DFT results

Task: estimate the r2SCAN result for YNi2Si2 in I4/mmm, No. 139.
Answer: decomposition energy ΔE_d (compound minus competing phases) 145 meV/atom, cohesive energy per atom 5.28 eV atom⁻¹ and density of states at the Fermi level 0.44 per eV per atom

Q: What does r2SCAN give for PdPbSb in F-43m, No. 216?
A: The decomposition energy ΔE_d (compound minus competing phases) is 67 meV/atom.